## self-diffusion of Ir along the fcc Ir Σ9[1-10](221) STGB
RPBE results
remark: the same calculation in r2SCAN missed its lab check
vacancy formation energy E_v^f (Ir): 1.29 eV
E_f(Ir_i): 2.55 eV